Formula	Space group	System	Method	Remark	Result
(10-10) Zn6Ti2Sc surface	P6/mmm, hexagonal	19.1 Å thick film	rev-vdW-DF2	-	work function φ 4.57 eV
IrLiNa2Cl6	R3, rhombohedral	neutral hydrogen interstitial, 40 atoms/cell	r2SCAN	-	max. displacement of host atoms 0.854 Å
Sr2ScRuO6	R-3	F substituting for O, 1 in 18	SOGGA	not the ground state; doubtful: the moment doesn't fit the electron count, so bands are partly filled on this k-mesh	total spin magnetic moment of the cell 5.485 μB; maximum local spin moment 1.708 μB
Rh4SrP3	P4/mmm, tetragonal	neutral strontium vacancy, 32-atom supercell, referenced to the pure elements	PET-OMat-S (machine-learned potential)	-	energy of formation 2.66 eV
AgZnGaS3	Cm	(010) surface, 3.8 Å film	LDA	-	ionization potential (IP) 5.97 eV
YPd3AuB	P6/mmm	Ca substituting for Y (18-fold site), 1 in 6	r2SCAN+SOC	doubtful: it includes the strain energy of another functional's geometry	ΔE_sub 0.29 eV
(10-10) Ti2ZrHf6 surface	P6/mmm, hexagonal	16.8 Å thick film	PBEsol	-	N(E) within ~0.2 eV of EF 1.236 states/eV per atom
AgCoRu6	P4/mmm, tetragonal	palladium substituting for cobalt, 1 of 4 replaced	HSE06	-	N(E) within ~0.4 eV of EF 0.859 states/eV per atom
(100) Sn2Ni3Sb surface	Cmcm, orthorhombic	5.9 Å thick film	EV93	doubtful	N(E) within ~0.2 eV of EF 0.485 states/eV per atom
FeB2O4	C2/c, monoclinic	copper substituting for iron, 1 of 4 replaced	r2SCAN0	not the ground state; doubtful	computed largest energy gap near the Fermi level 2.466 eV
Ga3MnLa3Ge2	P-62m, hexagonal	-	PBEsol	not the ground state	polycrystalline shear wave velocity 2.539 km s⁻¹; Debye temperature from elastic constants 301.4 K
ScInGa2O6	Cm	S substituting for O (next to 3 Ga), 1 in 18	HSE06	-	cell parameter a 12.60 Å; cell parameter along the b axis 3.250 Å; c lattice constant 6.266 Å; ⟨d⟩ from the doped site to its 3 NNs 2.382 Å; volumetric strain based on volume per atom 3.602 %